Simulation summary

CdTa2S4 [P3m1] | r2SCAN+rVV10 | mean atomic volume: 20.1 A^3/atom
Cs$_{2}$NaInCl$_{6}$ [Fm$\bar{3}$m] | HSEsol | mean atomic volume: 28.8 A^3/atom